DFT results

[r²SCAN+rVV10] bare amorphous InGaZnO4, surface Ga atom (bonded to 3 O, and to C of the adsorbate; 1.2 Å below the adsorbate-free surface's top heavy atom) beside reacted CF2 (split into CF (on Ga and O) and F (on Ga and Zn)), coverage 0.86 per nm² (remark: one small patch, and a learned potential made the glass; other products may be lower): Ga-O bond length (min) = 1.81 Å, longest Ga–O bond length = 1.87 Å, gallium–carbon bond distance to the adsorbate = 2.04 Å